DFT results

In2Al2PAs2Sb (space group Cmmm) by r2SCAN meta-GGA -> mean Al–neighbor distance (6 nearest neighbors) 2.783 Å
Ga2Al2ZnCdO8 (space group Imm2) by GGA-PBEsol -> mean Al–neighbor distance (6 nearest neighbors) 1.937 Å
Sc3Al2N5 (space group C2/m) by GGA-PBEsol -> mean Al–neighbor distance (6 nearest neighbors) 2.111 Å